DFT results

Q: What does r²SCAN+D3(BJ) give for a sheet of ScAgP2Se6 (space group P-31c) (1 layer)?
A: The cleavage energy is 0.30 J/m².

Task: estimate the WC result for a (112̄0) slab of lanthanum lutetium oxide (space group P6₃/mmc) (7.6 Å thick layer).
Answer: ionization potential 4.24 eV

Q: What does HSE12s give for a (112̄0) slab of SrInAlGe₂ (space group P3m1) (8.7 Å thick layer)?
A: The electron affinity is 3.41 eV.

Task: estimate the r²SCAN result for the neutral selenium self-interstitial in Ti₄C₂AsSe (space group P6̄m2) (32 atoms/cell).
Answer: largest shift of a host atom 3.109 Å